[SevenNet-l3i5+D3(BJ) (machine-learned potential)] ordered Hf0.25Ti0.75O2 (space group #65), (100) in-plane biaxial strain of -1.5%: E_strain = 8.872 meV per atom, average in-plane normal stress (+ tensile, − compressive) = -8.845 GPa
[PET-OMAD-S+D3(BJ) (machine-learned potential)] HfZrO4 (space group Pmmn), +1% biaxial strain in the (001) plane: E_strain = 3.775 meV per atom, average in-plane normal stress (+ tensile, − compressive) = 5.527 GPa
[DFT-PBE] Cd4SSeTe2 (space group #160), (0001) in-plane biaxial strain of +3%: E_strain = 11.60 meV per atom, average in-plane normal stress (+ tensile, − compressive) = 2.004 GPa
[DFT (r2SCAN)] ordered Ge0.75Si0.25O2 (space group #148), (10-10) in-plane biaxial strain of -2%: E_strain = 14.18 meV per atom, average in-plane normal stress (+ tensile, − compressive) = -13.59 GPa
[PET-OMAD-S (machine-learned potential)] GeS, sheet, +2.4% uniaxial strain in its plane, at right angles to a shortest lattice vector, other dimensions held: E_strain = 1.683 meV per atom, in-plane uniaxial stress (+ tensile, − compressive) = 0.529 N/m
[WC] alpha-quartz SiO2, ε_[1-100] = +3%, uniaxial: E_strain = 2.009 meV per atom, σ_uniaxial (tensile > 0) = 1.738 GPa
[optB88-vdW] altaite (PbTe), ε_[001] = +1%, uniaxial: E_strain = 1.094 meV per atom, σ_uniaxial (tensile > 0) = 0.929 GPa
[DFT (LDA)] TaNbAsP (space group Imm2), -0.5% biaxial strain in the (100) plane: E_strain = 0.873 meV per atom, average in-plane normal stress (+ tensile, − compressive) = -1.653 GPa
[PBE+D3(BJ)] ordered Ge0.5Si0.5O2 (space group #65), (001) in-plane biaxial strain of -2%: E_strain = 10.93 meV per atom, average in-plane normal stress (+ tensile, − compressive) = -9.936 GPa
[SevenNet-0 (machine-learned potential)] Ag2GaVTe4 (space group #82), ε_[001] = +2%, uniaxial: E_strain = 0.733 meV per atom, σ_uniaxial (tensile > 0) = 0.378 GPa
[DFT-PBEsol] Zr3HfO8 (space group P-4m2), +2% biaxial strain in the (001) plane, other dimensions held: E_strain = 15.27 meV per atom, average in-plane normal stress (+ tensile, − compressive) = 11.16 GPa
[PET-OMat-S (machine-learned potential)] murashkoite (FeP), (001) in-plane biaxial strain of -1.5%: E_strain = 6.389 meV per atom, average in-plane normal stress (+ tensile, − compressive) = -6.149 GPa
[Stillinger-Weber (force field)] Cd7S6Se (space group #160), (0001) in-plane biaxial strain of -1.5%: E_strain = 4.888 meV per atom, average in-plane normal stress (+ tensile, − compressive) = -2.110 GPa
[PBEsol+D3(BJ)] K4SnS4 (space group #215), (001) in-plane biaxial strain of -0.75%: E_strain = 0.654 meV per atom, average in-plane normal stress (+ tensile, − compressive) = -0.397 GPa
[DFT-PBE] Co5PdNi (space group #8), (001) in-plane biaxial strain of -2% (remark: doubtful): E_strain = 8.672 meV per atom
[DFT-PBEsol] Sc6InN7 (space group #166), uniaxial strain ∥ [11-20]: -3%, transverse dimensions constant (remark: doubtful): E_strain = 14.72 meV per atom
[DFT-PBEsol] SiGe (space group Cc), -2% biaxial strain in the (010) plane (remark: doubtful): E_strain = 9.929 meV per atom
[PET-OMat-S (machine-learned potential)] ordered Hf0.4Ti0.6N (space group #139), ε_[001] = +2.4%, uniaxial: E_strain = 7.774 meV per atom, σ_uniaxial (tensile > 0) = 9.223 GPa
[Tersoff (force field)] ordered Ge0.6Si0.4 (space group #160), (0001) in-plane biaxial strain of -2.4%: E_strain = 15.89 meV per atom, average in-plane normal stress (+ tensile, − compressive) = -5.077 GPa
[DFT (r2SCAN)] ordered CoGe0.25Si0.75 (space group #146), ε_[11-20] = +2%, uniaxial: E_strain = 3.933 meV per atom, σ_uniaxial (tensile > 0) = 5.740 GPa
[PET-OMat-S (machine-learned potential)] TaNb2VO10 (space group #38), under biaxial strain of +2% in the (100) plane, other dimensions fixed: E_strain = 8.789 meV per atom, average in-plane normal stress (+ tensile, − compressive) = 3.929 GPa
[MACE-MPA-0 (machine-learned potential)] Ta6NbC7 (space group #71), under biaxial strain of +1% in the (001) plane, other dimensions fixed: E_strain = 5.999 meV per atom, average in-plane normal stress (+ tensile, − compressive) = 8.335 GPa
[rigid-ion Morse (force field)] θ-Al2O3, [010], [100] shear strain component = +4.5%: E_strain = 6.975 meV per atom, shear stress component = 5.567 GPa
[MACE-MPA-0 (machine-learned potential)] MgCdZn4S6 (space group #160), (11-20) in-plane biaxial strain of -1%: E_strain = 1.472 meV per atom, average in-plane normal stress (+ tensile, − compressive) = -1.083 GPa
[SCAN] rock-salt YN (space group Fm-3m), +0.8% biaxial strain in the (001) plane: E_strain = 2.654 meV per atom, average in-plane normal stress (+ tensile, − compressive) = 2.916 GPa
[PET-OMAD-S+D3(BJ) (machine-learned potential)] HfGeSiN4 (space group Cm), -1.2% biaxial strain in the (001) plane: E_strain = 4.172 meV per atom, average in-plane normal stress (+ tensile, − compressive) = -5.133 GPa
[MACE-MPA-0 (machine-learned potential)] TiPt2CoSi4 (space group #6), ε_[010] = +1.5%, uniaxial: E_strain = 0.786 meV per atom, σ_uniaxial (tensile > 0) = 1.153 GPa
[SevenNet-l3i5 (machine-learned potential)] Pt4PbBi2Sb (space group #25), (001) in-plane biaxial strain of -1.5%: E_strain = 4.098 meV per atom, average in-plane normal stress (+ tensile, − compressive) = -1.941 GPa
[SevenNet-0 (machine-learned potential)] AlH3 (space group #58), uniaxial strain ∥ [100]: +2%, transverse dimensions constant: E_strain = 0.814 meV per atom, σ_uniaxial (tensile > 0) = 1.322 GPa
[DFT-PBE] DyLaRu6C4 (space group P6/mmm), +3.6% biaxial strain in the (11-20) plane, other dimensions held (remark: doubtful): E_strain = 61.95 meV per atom
[PET-MAD-S 1.6 (machine-learned potential)] ordered Hf0.8Zr0.2N (space group #139), (001) in-plane biaxial strain of -2%: E_strain = 17.81 meV per atom, average in-plane normal stress (+ tensile, − compressive) = -12.79 GPa
[MACE-MPA-0 (machine-learned potential)] Ta7WC6Si2 (space group #8), ε_[001] = +0.8%, uniaxial: E_strain = 0.585 meV per atom, σ_uniaxial (tensile > 0) = 1.851 GPa